DFT results

Si(nPr)Cl3 adsorbed on bare Co(0001) (coverage 1.19 per nm², intact) was studied in r2SCAN+rVV10 (remark: at best metastable, as a reacted form is lower in r2SCAN+rVV10), where its shortest bond from adsorbate Cl to surface Co equals 2.69 Å and its largest change in Si-Cl bond length on adsorption equals 0.031 Å.